Computed values

| Compound | Case | Functional | Remark | Common logarithm of the equilibrium binding constant at 25 °C | ΔG° of reaction at 25 °C [kJ mol⁻¹] |
|---|---|---|---|---|---|
| F⁻ coordination to aqueous [SbF4(H2O)]⁻ that releases H2O and forms [SbF5]²⁻ | - | ωB97M-V/SMD//B3LYP-D4 with no outer waters | this method missed its lab check; the method's mean absolute error on like measurements is 8.1 log units | 8.5 | -48.3 |
| reaction [Cu(H2O)6]²⁺ + C3H4N2 ⇌ [Cu(C3H4N2)(H2O)4]²⁺ + 2 H2O in aqueous solution | ligand, in any protonation state: imidazole | ωB97M-V/SMD//B3LYP-D4 with no outer waters | this method missed its lab check; the method's mean absolute error on like measurements is 8.1 log units | 5.6 | -32.2 |